Computed values

MS1 run on trigonal Hg1 I1 O6 Y1 [P312] finished: conduction-band effective mass = 0.43 m_e
DFT-PBEsol run on trigonal ordered Zn0.625Hg0.375S [P3m1] finished: conduction-band effective mass = 0.09 m_e
HSEsol run on rhombohedral Be3 Hg2 S5 [R3m] finished: conduction-band effective mass = 0.24 m_e
DFT-r2SCAN run on monoclinic Ag3 S2 Ta1 Te2 [C2] (remark: doubtful) finished: conduction-band effective mass = 0.58 m_e
WC run on Au2Sc2SeS3 [Cm] finished: conduction-band effective mass = 1.00 m_e
DFT-PBEsol run on monoclinic La1 Na1 Sr2 Te4 [P2/m] finished: conduction-band effective mass = 0.40 m_e
vdW-DF-cx run on rhombohedral O6 Si1 Sn2 Ti1 [R3] finished: conduction-band effective mass = 1.67 m_e
r2SCAN+D3(BJ) run on trigonal Al1 Sb1 Se1 Si1 [P3m1] (remark: doubtful: two programs disagree under rev-vdW-DF2) finished: conduction-band effective mass = 0.42 m_e
M11-L run on orthorhombic B3 N1 P2 [Imm2] finished: conduction-band effective mass = 0.36 m_e
DFT-PBEsol run on monoclinic ordered Al0.5In0.5As0.25Sb0.75 [C2] finished: conduction-band effective mass = 0.04 m_e
DFT-PBEsol run on monoclinic ordered Ba0.5Sr0.5LaI5 [C2] finished: conduction-band effective mass = 1.06 m_e
DFT-HSE06 run on GeHfO4 [C2221] finished: conduction-band effective mass = 0.66 m_e
LAK run on tetragonal Mg1 N1 O1 Y1 [P4/mmm] finished: conduction-band effective mass = 0.34 m_e
DFT-r2SCAN run on tetragonal Pt1 Se1 Sr2 [P4/mmm] (remark: doubtful: two programs disagree under PBEsol) finished: conduction-band effective mass = 0.21 m_e
DFT-PBEsol run on triclinic ordered KSnSe2.5S0.5 [P1] finished: conduction-band effective mass = 0.50 m_e
DFT-PBEsol run on monoclinic Be1 Cd2 S2 Se2 Zn1 [Pm] finished: conduction-band effective mass = 0.15 m_e
SCAN+rVV10 run on rhombohedral Al1 F6 Sb1 [R-3] finished: conduction-band effective mass = 0.99 m_e
DFT-r2SCAN run on orthorhombic Cd2 Ga1 Na1 Se4 [Pmn21] finished: conduction-band effective mass = 0.16 m_e
r2SCAN+rVV10 run on monoclinic La1 Li1 Na1 Sc1 Te4 [P2/m] (remark: doubtful) finished: conduction-band effective mass = 0.54 m_e
rMS-RPBEl run on rhombohedral Ba1 Hg1 S2 [R-3m] finished: conduction-band effective mass = 0.46 m_e
DFT-PBEsol run on Ca6GeO8 [Fm-3m] finished: conduction-band effective mass = 0.41 m_e
DFT-r2SCAN run on rhombohedral ordered Cd0.75Zn0.25S0.5Te0.5 [R3m] finished: conduction-band effective mass = 0.12 m_e
DFT-PBEsol run on CsVBr6 [C2/m] (remark: doubtful: the gap is so narrow that the bands may be inverted) finished: conduction-band effective mass = 1.55 m_e
DFT-PBEsol run on tetragonal Ce1 O4 Sn1 [P4/mmm], 1 + 1 superlattice finished: conduction-band effective mass = 0.27 m_e
rVV10 run on monoclinic Br2 Cl1 Sc1 [C2/m] (remark: doubtful) finished: conduction-band effective mass = 1.49 m_e
LAK run on orthorhombic O4 Sb1 Sc1 [Cmmm] finished: conduction-band effective mass = 0.37 m_e
DFT-r2SCAN run on tetragonal ordered In0.2Al0.8N [I-4m2] finished: conduction-band effective mass = 0.31 m_e
GFN1-xTB (tight binding) run on tetragonal C5 Si4 Ti1 [I-4m2] (remark: doubtful) finished: conduction-band effective mass = 5.60 m_e
DFT-r2SCAN run on monoclinic Cd6 S5 Te1 [Cm] finished: conduction-band effective mass = 0.13 m_e
DFT-PBEsol run on rhombohedral ordered Cd0.6Mg0.4S0.2Se0.8 [R3m] finished: conduction-band effective mass = 0.12 m_e
DFT-r2SCAN run on orthorhombic Al1 Se3 Sr1 Te1 Tl1 [Aem2] finished: conduction-band effective mass = 0.18 m_e
SOGGA run on tetragonal ordered AlP0.4As0.4Sb0.2 [I-4m2] (remark: doubtful) finished: conduction-band effective mass = 0.41 m_e